{"compound": "Tm4PdTl", "space_group": "F-43m", "method": "r2SCAN", "remark": "4f moments left out", "largest atomic moment [μB]": 0.02, "magnetisation [T]": 0.01, "size of the spin polarisation at Fermi level [%]": 1}
{"compound": "Mn2Ti3O8", "space_group": "C2/m", "method": "r2SCAN+U", "largest atomic moment [μB]": 4.22, "magnetisation [T]": 0.00, "lead of parallel spins over the best other order [meV per magnetic atom]": -2}